Computed values

Q: What does HSE06 give for F_O in a-InGaZnO<sub>4</sub> (averaged over sites) (remark: a learned potential made the glass; not checked against measurements; some sites trap no further electrons; some of its traps are shallow in r2SCAN, and may ionise in a larger cell)?
A: The (-/+) defect level below the bottom of the conduction band is -0.78 eV.